Within DFT (PBE), a neutral O vacancy defect (site 1 of 3) in monoclinic GaInO3 (30-atom simulation cell, with respect to the elemental phases) is found to have a defect formation enthalpy ΔHf of 3.78 eV.
A neutral Ga vacancy defect in indium gallium nitride (InGaN2) in Pmc21 (32-atom simulation cell, with respect to the elemental phases) was studied in SevenNet-0+D3(BJ) (machine-learned potential), where its defect formation enthalpy ΔHf equals 7.53 eV.
A neutral Si-on-Cu antisite in stannite HgCu2SiTe4 (32-atom simulation cell, with respect to the elemental phases) was studied in AM05 (remark: doubtful: it includes the strain energy of another functional's geometry), where its defect formation enthalpy ΔHf equals 2.02 eV.
Within DFT-LDA, a neutral O vacancy (next to 3 Ga) in AlGaMgO4 in R3m (28-atom cell, from the pure elements) (remark: doubtful: it includes the strain energy of another functional's geometry) is found to have a defect formation enthalpy ΔHf of 4.01 eV.
Within MS2, a neutral Ga-on-Sc antisite in scandium gallium nitride (ScGaN2) in R-3m (28-atom simulation cell, with respect to the elemental phases) (remark: doubtful: it includes the strain energy of another functional's geometry) is found to have a defect formation enthalpy ΔHf of 3.83 eV.
A neutral native Se interstitial in NbSeTe in P3m1 (36-atom simulation cell, with respect to the elemental phases) was studied in PET-OMAD-S (machine-learned potential) (remark: doubtful: it includes the strain energy of another functional's geometry), where its defect formation enthalpy ΔHf equals 1.39 eV.
Within DFT (PBEsol), a neutral Si vacancy defect in C54-titanium disilicide (Ti-rich limit, 36-atom supercell) is found to have a defect formation enthalpy ΔHf of 1.85 eV.
Within DFT (PBEsol), a neutral Sb-on-Sn antisite in cadmium tin antimonide (CdSnSb2) in P3m1 (36-atom simulation cell, with respect to the elemental phases) is found to have a defect formation enthalpy ΔHf of 0.66 eV.
Within optB88-vdW, a neutral B interstitial in C15 HfZn2 in Fd-3m (24-atom cell, Zn-rich) (remark: doubtful: it includes the strain energy of another functional's geometry) is found to have a defect formation enthalpy ΔHf of 1.38 eV.
A neutral La-on-Na antisite in sodium lanthanum zirconium oxide (NaLaZr2O6) in Imm2 (40-atom simulation cell, with respect to the elemental phases) was studied in DFT (PBEsol), where its defect formation enthalpy ΔHf equals -0.60 eV.
A neutral Li interstitial defect in diamond cubic silicon in Fd-3m (54-atom simulation cell, with respect to the elemental phases) was studied in MACE-MPA-0 (machine-learned potential), where its defect formation enthalpy ΔHf equals 0.30 eV.
Within PET-OMat-S (machine-learned potential), a neutral Be vacancy defect (site 1 of 3) in magnesium beryllium oxide (MgBe3O4) in Cm (32-atom simulation cell, with respect to the elemental phases) is found to have a defect formation enthalpy ΔHf of 7.78 eV.